Computed values

## RhTaO4 (space group I4_1md), start: r²SCAN
G0W0@r2SCAN results
smallest direct energy gap from single-shot GW with r²SCAN orbitals and eigenvalues: 2.28 eV
direct QP gap minus fundamental QP gap (G_0W_0 from r2SCAN): 0.03 eV